DFT results

Stillinger-Weber (force field) run on cubic ordered Cd0.25Hg0.75S (P-43m, #215), (110) biaxial strain, ε = +1.5% finished: energy relative to the unstrained structure = 3.960 meV per atom, mean in-plane stress (negative in compression) = 1.670 GPa
SevenNet-l3i5 (machine-learned potential) run on cubic Pd3In (Pm-3m, #221), under uniaxial strain of +1.6% in the [111] direction finished: energy relative to the unstrained structure = 2.052 meV per atom, longitudinal stress in uniaxial tension (+) or compression (−) = 2.474 GPa
DFT-PBEsol run on triclinic Zn2HgTe3 (P1, #1), under uniaxial strain of -1.2% in the [001] direction finished: energy relative to the unstrained structure = 0.706 meV per atom, longitudinal stress in uniaxial tension (+) or compression (−) = -0.705 GPa
PET-MAD-S 1.6 (machine-learned potential) run on rhombohedral Hf5C4O (R-3m, #166), under uniaxial strain of -3% in the [11-20] direction, other dimensions fixed finished: energy relative to the unstrained structure = 15.22 meV per atom, longitudinal stress in uniaxial tension (+) or compression (−) = -13.45 GPa
MACE-MPA-0 (machine-learned potential) run on Cu5Zn4In (P4/mmm), -1.6% uniaxial strain along [110] finished: energy relative to the unstrained structure = 1.026 meV per atom, longitudinal stress in uniaxial tension (+) or compression (−) = -1.454 GPa
SevenNet-l3i5 (machine-learned potential) run on tetragonal Fe3Co3Ni (I4mm, #107), (110) biaxial strain, ε = +2.4% (remark: doubtful: it relaxed to a cell whose proportions differ from the given one's by over 8%) finished: energy relative to the unstrained structure = 12.71 meV per atom, mean in-plane stress (negative in compression) = 6.987 GPa
DFT-PBEsol run on monoclinic ordered Mg0.5Zn0.25Hg0.25Se (Cm, #8), under uniaxial strain of +2% in the [100] direction finished: energy relative to the unstrained structure = 1.900 meV per atom, longitudinal stress in uniaxial tension (+) or compression (−) = 1.210 GPa
PET-OMat-S (machine-learned potential) run on orthorhombic HfTi2VO8 (C222, #21), +1.6% equibiaxial strain in (100), other strain components zero finished: energy relative to the unstrained structure = 7.165 meV per atom, mean in-plane stress (negative in compression) = 5.649 GPa
r2SCAN+D3(BJ) run on MgAl2GeO6 (P-3m1), -2.4% biaxial strain in the (0001) plane finished: energy relative to the unstrained structure = 17.95 meV per atom, mean in-plane stress (negative in compression) = -11.63 GPa
r2SCAN+D3(BJ) run on tetragonal AgCu3Zn4 (P4/mmm, #123), under uniaxial strain of +1.5% in the [001] direction (remark: doubtful: the k-mesh, or the interpolation on it, may be too coarse) finished: energy relative to the unstrained structure = 0.520 meV per atom, longitudinal stress in uniaxial tension (+) or compression (−) = 0.671 GPa
PET-OMat-S (machine-learned potential) run on orthorhombic NiFe3O6 (Cmmm, #65), under uniaxial strain of -4.5% in the [001] direction, other dimensions fixed finished: energy relative to the unstrained structure = 19.89 meV per atom, longitudinal stress in uniaxial tension (+) or compression (−) = -13.58 GPa
PET-MAD-S 1.6 (machine-learned potential) run on trigonal CsLiZrF6 (P312, #149), (0001) biaxial strain, ε = +1.5% finished: energy relative to the unstrained structure = 1.270 meV per atom, mean in-plane stress (negative in compression) = 0.721 GPa
DFT-r2SCAN run on monoclinic ordered IrSnSe0.5S0.5 (Pc, #7), (010) biaxial strain, ε = -1.2% finished: energy relative to the unstrained structure = 5.104 meV per atom, mean in-plane stress (negative in compression) = -3.531 GPa
rVV10 run on monoclinic XeC2O4F2 (C2/m, #12), (100) biaxial strain, ε = -1.5% finished: energy relative to the unstrained structure = 0.354 meV per atom, mean in-plane stress (negative in compression) = -0.220 GPa
DFT-r2SCAN run on wurtzite-derived Mg2PN3, under uniaxial strain of -2.4% in the [010] direction finished: energy relative to the unstrained structure = 4.419 meV per atom, longitudinal stress in uniaxial tension (+) or compression (−) = -5.308 GPa
MACE-MPA-0 (machine-learned potential) run on cubic Rb3CrTe4 (I-43m, #217), (001) biaxial strain, ε = -1.5% finished: energy relative to the unstrained structure = 1.484 meV per atom, mean in-plane stress (negative in compression) = -0.363 GPa
MACE-MPA-0 (machine-learned potential) run on rhombohedral Fe3CoSi4 (R3, #146), +3.6% equibiaxial strain in (0001), other strain components zero finished: energy relative to the unstrained structure = 36.08 meV per atom, mean in-plane stress (negative in compression) = 13.43 GPa
PET-OMat-S (machine-learned potential) run on orthorhombic FeCo2B (Pnma, #62), (010) biaxial strain, ε = +1.2% finished: energy relative to the unstrained structure = 2.489 meV per atom, mean in-plane stress (negative in compression) = 3.515 GPa
WC run on zincblende MgTe, (110) biaxial strain, ε = +1% finished: energy relative to the unstrained structure = 1.171 meV per atom, mean in-plane stress (negative in compression) = 0.546 GPa
DFT-PBEsol run on K3TeO3F3 (R3), -3% biaxial strain in the (0001) plane finished: energy relative to the unstrained structure = 7.031 meV per atom, mean in-plane stress (negative in compression) = -2.043 GPa
DFT-r2SCAN run on orthorhombic SnCd3SeTe3 (Amm2, #38), [100]–[010] shear strain: +4.5% finished: energy relative to the unstrained structure = 2.211 meV per atom, shear stress = 0.476 GPa
EAM (force field) run on tetragonal TaCo6Cu (P4/mmm, #123), under uniaxial strain of +3% in the [001] direction finished: energy relative to the unstrained structure = 3.596 meV per atom, longitudinal stress in uniaxial tension (+) or compression (−) = 3.311 GPa
DFT-r2SCAN run on tetragonal Ba2SeH2 (I4/mmm, #139), under uniaxial strain of +1.6% in the [100] direction, other dimensions fixed finished: energy relative to the unstrained structure = 1.318 meV per atom, longitudinal stress in uniaxial tension (+) or compression (−) = 1.255 GPa
DFT-HSE06 run on theta-Al2Cu, under uniaxial strain of -0.75% in the [100] direction finished: energy relative to the unstrained structure = 0.400 meV per atom, longitudinal stress in uniaxial tension (+) or compression (−) = -1.176 GPa